Calculated properties

When the substitutional F-P pair (both on Cu sites) in Cu in Fm-3m, no. 225 (108-site supercell) is calculated with PBEsol on rescaled r2SCAN geometries (remark: the same calculation in r2SCAN missed its lab check on indium's pairs in Cu and Ag; the two sharing one site, which wasn't tried, may be lower), the maximum binding energy among the configurations examined (attraction positive) is 0.269 eV.